{"formula": "C6H7CdI2NO", "sg": "P-1", "xc": "r2SCAN+rVV10", "N 2p orbital occupancy per atom": 2.2, "band center ε_2p − E_VBM of occupied N states [eV]": -6.68, "H 1s orbital occupancy per atom": 0.6, "band center ε_1s − E_VBM of occupied H states [eV]": -5.61, "Cd 4d orbital occupancy per atom": 10, "band center ε_4d − E_VBM of occupied Cd states [eV]": -7.40}
{"formula": "tetragonal AgPtSc2", "sg": "P4/mmm, No. 123", "xc": "r²SCAN", "Im ε_inter at ħω = 0.5 eV": 45, "Im ε_inter at ħω = 0.75 eV": 26, "Im ε_inter at ħω = 1 eV": 13, "Im ε_inter at ħω = 1.25 eV": 9.4, "Im ε_inter at ħω = 1.5 eV": 9.3, "Im ε_inter at ħω = 2 eV": 6.2}
{"formula": "tetragonal Co2MgSc2", "sg": "P4/m, No. 83", "xc": "r²SCAN", "mean atomic volume [Å3/atom]": 17.4}
{"formula": "tetragonal ordered Hf0.25Zr0.75Fe", "sg": "P4/mmm, No. 123", "xc": "r²SCAN", "largest local spin moment inside an integration sphere [μ_B]": 1.41}
{"formula": "cubic Ni2CuTe4", "sg": "Fd-3m, No. 227", "xc": "r²SCAN", "abs. cross section per particle volume (small sphere in water, 400–700 nm) [μm²/μm³]": 26, "abs. cross section per particle volume (small sphere in water, 700–1350 nm) [μm²/μm³]": 6.7}
{"formula": "orthorhombic Zr2ScSe", "sg": "Cmcm, No. 63", "xc": "r²SCAN", "average Bader volume of Sc [Å³]": 13.3, "average Bader volume of Zr [Å³]": 23.2, "average Bader volume of Se [Å³]": 24.5}
{"formula": "SrCu3Ru4O12", "sg": "Im-3", "xc": "r²SCAN", "EFG asymmetry (Ru)": 0.00, "absolute value of the nuclear quadrupole coupling constant of ruthenium [MHz]": 2.69, "highest ν_NQR(Ru) [MHz]": 0.808, "electric field gradient Vzz at O [×10²¹ V/m²]": -9.04, "EFG asymmetry (O)": 0.32, "absolute value of the nuclear quadrupole coupling constant of oxygen [MHz]": 5.60}
{"formula": "BaLaGa", "sg": "P4/nmm", "xc": "r²SCAN", "Drude plasma frequency [eV]": 1.58, "square root of the mean-square Fermi velocity [×10⁵ m/s]": 3.17, "resistivity–mean free path product (ρλ) [×10⁻¹⁶ Ω m²]": 70.0, "lowest plasma frequency ωp [eV]": 0.81, "largest principal plasma frequency [eV]": 1.85, "resistivity–mean free path product along the best axis [×10⁻¹⁶ Ω m²]": 53.2}
{"formula": "triclinic C12H16Cl4N2O6Pt", "sg": "P-1, No. 2", "xc": "HSE", "calculated Eg [eV]": 2.61}
{"formula": "orthorhombic IrNiW2", "sg": "Pmm2, No. 25", "xc": "r²SCAN", "W 5d orbital occupancy per atom": 5.0, "DOS-weighted average of E − EF over occupied W 5d states [eV]": -2.95, "Ni 3d orbital occupancy per atom": 8.8, "DOS-weighted average of E − EF over occupied Ni 3d states [eV]": -2.17, "Ir 5d orbital occupancy per atom": 7.8, "DOS-weighted average of E − EF over occupied Ir 5d states [eV]": -3.86}
{"formula": "orthorhombic Ag2SbTe2Se", "sg": "Cmc21, No. 36", "xc": "r2SCAN+rVV10", "Ag 4d projected DOS at the Fermi level (states/eV per Ag atom)": 0.26, "Sb 5s projected DOS at the Fermi level (states/eV per Sb atom)": 0.053, "Sb 5p projected DOS at the Fermi level (states/eV per Sb atom)": 0.099, "Te 5s projected DOS at the Fermi level (states/eV per Te atom)": 0.008, "Te 5p projected DOS at the Fermi level (states/eV per Te atom)": 1.06, "Se 4p projected DOS at the Fermi level (states/eV per Se atom)": 0.65}
{"formula": "orthorhombic NiRb2P2", "sg": "Cmcm, No. 63", "xc": "r2SCAN+rVV10", "average Rb Bader charge [e]": 0.75, "average Ni Bader charge [e]": 0.06, "average P Bader charge [e]": -0.78}